DFT results

When V2W (space group P63/mmc) is calculated with GGA-PBEsol, the C33 is 359.8 GPa, the C44 is 100.5 GPa, the VRH Poisson's ratio is 0.322, the longitudinal wave velocity of the polycrystalline aggregate is 5.800 km/s, the S-wave velocity of the polycrystalline material is 2.974 km/s and the Debye temperature Θ$_{D}$ from the average sound velocity is 413.0 K.